| formula | symmetry | case | functional | remark | A_iso(²⁹Si) [MHz] | anisotropic HF interaction constant b for ²⁹Si (defined by A∥ = a + 2b) [MHz] |
|---|---|---|---|---|---|---|
| 4H-SiC | - | C_Si-Al_Si complex, 4H polytype, charge 0, spin 1/2, on the quasi-cubic site of Si and the quasi-cubic site of Si, about C1 symmetry, nucleus: Si with 4 C at 1.86 to 1.94 Å, 1.94 Å from the atom with the most spin | PBEsol on HSE06 geometries | the isotropic part lacks core polarization | 11.5 | -0.23 |
| diamond cubic Si | Fd-3m, cubic | Cr_i-Au_Si complex, charge +1, spin 1, about C3v symmetry, nucleus: Si with 4 Si at 2.36 Å, 6.1 Å from the atom with the most spin, mean of 6 alike | HSE06 | may be spin-contaminated; the isotropic part lacks core polarization | 7.98 | 1.74 |
| sinoite (Si2N2O) | - | Ni_Si, charge -1, spin 3/2, about C1 symmetry, nucleus: Si with 1 O at 1.63 Å and 3 N at 1.68 to 1.73 Å, 3.0 Å from the atom with the most spin | r2SCAN on HSE06 geometries | the isotropic part lacks core polarization | 1.91 | -0.40 |
| quartz (SiO2) | P3221, trigonal | Ga_Si-Ga_Si complex, charge -1, spin 1/2, about C1 symmetry, nucleus: Si with 4 O at 1.59 to 1.62 Å, 3.99 Å from the atom with the most spin | r2SCAN on HSE06 geometries | the isotropic part lacks core polarization | 1.55 | -0.27 |
| β-Si3N4 | - | Si_N-Hf_Si complex, charge 0, spin 1/2, on the N site with 3 Si at a mean 1.74 Å, about C1 symmetry, nucleus: Si with 3 N at 1.74 to 1.76 Å and 1 Si at 2.35 Å, 2.35 Å from the atom with the most spin | DD-PBE0 on HSE06 geometries | the isotropic part lacks core polarization | 17.4 | 1.46 |
| zircon-type HfSiO4 | - | Si_Hf-F_O complex, charge +2, spin 1/2, about C1 symmetry, nucleus: Si with 5 O at 1.69 to 1.93 Å and 1 Si at 2.52 Å, part of the defect, 3.15 Å from the atom with the most spin | PBEsol on HSE06 geometries | the isotropic part lacks core polarization | 1.79 | -0.26 |
| zincblende Si0.5Ge0.5 | F-43m, cubic | O_i-F_i complex, an ordered alloy, charge 0, spin 1/2, about Cs symmetry, nucleus: Si with 1 O at 1.62 Å, 1 F at 1.69 Å and 2 Ge at 2.37 Å, 2.85 Å from the atom with the most spin | PBEsol on HSE06 geometries | this charge is never the stable one; sensitive to the k-mesh; the isotropic part lacks core polarization | -8.02 | -3.37 |